{"formula": "low-density amorphous InGaZnO4 (5.24 g/cm³)", "case": "O atom (bonded to 1 In, 1 Ga and 1 Zn at 1.82 to 2.09 Å) (the higher in coupling of 2 such), non-defective cell, melt-quench realization 5", "xc": "DFT (r2SCAN)", "remark": "such values missed their lab check; a learned potential made the glass; the sign means little, as η is near 1", "¹⁷O C_Q [MHz]": 5.49, "asymmetry parameter of the nuclear quadrupole interaction": 0.93}